First-principles data

When Ca4AgSn3 in P4/mmm is calculated with r2SCAN, the density of electronic states at ε_F is 0.30 per eV per atom.
When SnPdDy in Pnma, No. 62 is calculated with r2SCAN, the average Dy Bader charge is 1.61 e, the average Pd Bader charge is -1.19 e and the average Sn Bader charge is -0.41 e.
When Ir5MgSc6 in Immm, No. 71 is calculated with r2SCAN, the density of electronic states at ε_F is 0.35 per eV per atom.
We ran r2SCAN on SnV8Nb3 in P3m1, No. 156 and found that its volume-normalised absorption cross-section of a small spherical particle in water over 400–700 nm is 10 μm²/μm³ and its volume-normalised absorption cross-section of a small spherical particle in water over 700–1350 nm is 3.6 μm²/μm³.